First-principles data

amorphous La67Si22Mg11 oxynitride with 22% N by r2SCAN with HSE06's shift (remark: a learned potential made the glass) → calculated Tauc gap 3.60 eV, refractive index at 633 nm 2.090
melt-quenched amorphous GaGeAsSe (atomic ratio Ga:Ge:As:Se = 18:25:14:43) by r2SCAN with HSE06's shift (remark: a learned potential made the glass; this method failed a lab check: Tauc gap, between like materials) → calculated Tauc gap 1.02 eV
melt-quenched amorphous Ti–Nb–Ge–O (17.6 at.% Ti, 11.3 at.% Nb, 2.5 at.% Ge and 68.6 at.% O) by r2SCAN with HSE06's shift (remark: a learned potential made the glass) → calculated Tauc gap 4.04 eV, refractive index at 633 nm 2.315
melt-quenched amorphous Si–Mg–O–N (31.6 at.% Si, 8.9 at.% Mg, 33.9 at.% O and 25.6 at.% N) by r2SCAN with HSE06's shift (remark: a learned potential made the glass) → calculated Tauc gap 5.29 eV, refractive index at 633 nm 1.773
melt-quenched amorphous Sn–Si–In–O (26.9 at.% Sn, 5 at.% Si, 1.7 at.% In and 66.4 at.% O) by r2SCAN with HSE06's shift (remark: a learned potential made the glass) → calculated Tauc gap 2.48 eV, refractive index at 633 nm 1.995
melt-quenched amorphous Al–Si–Hf–O–N (24.7 at.% Al, 14.2 at.% Si, 2.9 at.% Hf, 31.4 at.% O and 26.7 at.% N) by r2SCAN with HSE06's shift (remark: a learned potential made the glass) → calculated Tauc gap 4.56 eV, refractive index at 633 nm 1.889
melt-quenched amorphous GeSbTe (atomic ratio Ge:Sb:Te = 49:19:32) by r2SCAN with HSE06's shift (remark: a learned potential made the glass; this method failed a lab check: Tauc gap, between like materials) → calculated Tauc gap 0.388 eV
melt-quenched amorphous Si–Al–O–N (27.9 at.% Si, 12 at.% Al, 33.1 at.% O and 27.1 at.% N) by r2SCAN with HSE06's shift (remark: a learned potential made the glass) → calculated Tauc gap 5.32 eV, refractive index at 633 nm 1.783
melt-quenched amorphous GeAsTeSe (atomic ratio Ge:As:Te:Se = 15:10:46:29) by r2SCAN with HSE06's shift (remark: a learned potential made the glass; this method failed a lab check: Tauc gap, between like materials) → calculated Tauc gap 0.923 eV
amorphous Hf62Al27La11 oxide by r2SCAN with HSE06's shift (remark: a learned potential made the glass) → calculated Tauc gap 5.75 eV, refractive index at 633 nm 1.997
melt-quenched amorphous Si–Ba–Ca–O (24.5 at.% Si, 8.7 at.% Ba, 4.5 at.% Ca and 62.3 at.% O) by r2SCAN with HSE06's shift (remark: a learned potential made the glass) → calculated Tauc gap 6.23 eV, refractive index at 633 nm 1.621
melt-quenched amorphous GeSiTe (atomic ratio Ge:Si:Te = 50:11:39) by r2SCAN with HSE06's shift (remark: a learned potential made the glass; this method failed a lab check: Tauc gap, between like materials) → calculated Tauc gap 0.422 eV
melt-quenched amorphous Sc–Ti–Zr–La–O (10.5 at.% Sc, 9.8 at.% Ti, 9.1 at.% Zr, 6.9 at.% La and 63.8 at.% O) by r2SCAN with HSE06's shift (remark: a learned potential made the glass) → calculated Tauc gap 4.61 eV, refractive index at 633 nm 2.151
melt-quenched amorphous Zr–Sr–Sc–O–N (28.9 at.% Zr, 6.9 at.% Sr, 2.3 at.% Sc, 49.6 at.% O and 12.4 at.% N) by r2SCAN with HSE06's shift (remark: a learned potential made the glass) → calculated Tauc gap 3.76 eV, refractive index at 633 nm 2.258
amorphous Ti48Te52 oxide by r2SCAN with HSE06's shift (remark: a learned potential made the glass) → calculated Tauc gap 3.68 eV, refractive index at 633 nm 2.256
amorphous Ba40La34Si26 oxide by r2SCAN with HSE06's shift (remark: a learned potential made the glass) → calculated Tauc gap 5.03 eV, refractive index at 633 nm 1.868
melt-quenched amorphous Al–Sc–Hf–O (23.3 at.% Al, 13.4 at.% Sc, 2.8 at.% Hf and 60.6 at.% O) by r2SCAN with HSE06's shift (remark: a learned potential made the glass) → calculated Tauc gap 5.71 eV, refractive index at 633 nm 1.862
melt-quenched amorphous Ti–Ta–Nb–O (19.1 at.% Ti, 10.3 at.% Ta, 1.9 at.% Nb and 68.7 at.% O) by r2SCAN with HSE06's shift (remark: a learned potential made the glass) → calculated Tauc gap 4.15 eV, refractive index at 633 nm 2.284
amorphous Hf62Si38 oxide by r2SCAN with HSE06's shift (remark: a learned potential made the glass) → calculated Tauc gap 5.80 eV, refractive index at 633 nm 1.866
melt-quenched amorphous In–Al–W–O (29.2 at.% In, 6.5 at.% Al, 2.7 at.% W and 61.6 at.% O) by r2SCAN with HSE06's shift (remark: a learned potential made the glass) → calculated Tauc gap 2.99 eV, refractive index at 633 nm 2.035
melt-quenched amorphous GeSbS (atomic ratio Ge:Sb:S = 25:20:55) by r2SCAN with HSE06's shift (remark: a learned potential made the glass; this method failed a lab check: Tauc gap, between like materials) → calculated Tauc gap 1.44 eV
melt-quenched amorphous Zr–Hf–Y–O–N (14.1 at.% Zr, 13.7 at.% Hf, 12.5 at.% Y, 30.5 at.% O and 29.3 at.% N) by r2SCAN with HSE06's shift (remark: a learned potential made the glass) → calculated Tauc gap 3.31 eV, refractive index at 633 nm 2.452
melt-quenched amorphous Si–Zn–Ge–O (20.3 at.% Si, 12.8 at.% Zn, 4.5 at.% Ge and 62.4 at.% O) by r2SCAN with HSE06's shift (remark: a learned potential made the glass) → calculated Tauc gap 4.72 eV, refractive index at 633 nm 1.616
melt-quenched amorphous GeTeS (atomic ratio Ge:Te:S = 47:5:48) by r2SCAN with HSE06's shift (remark: a learned potential made the glass; this method failed a lab check: Tauc gap, between like materials) → calculated Tauc gap 0.978 eV